| crystal | case | method | remark | quadrupole coupling C_Q of ¹⁷O [MHz] |
|---|---|---|---|---|
| low-density amorphous InGaZnO4 (5.24 g/cm³) | O atom (bonded to 2 In and 2 Zn; 2.60 Å from the defect) at interstitial H (charge -1; as H on metal; nearest metals Ga at 1.6 Å, Zn at 2.4 Å, Zn at 2.4 Å, Zn at 2.8 Å and In at 3.0 Å) | HSE06 on r²SCAN geometries | such values missed their lab check; a learned potential made the glass; usually not the lowest form at this charge | 1.64 |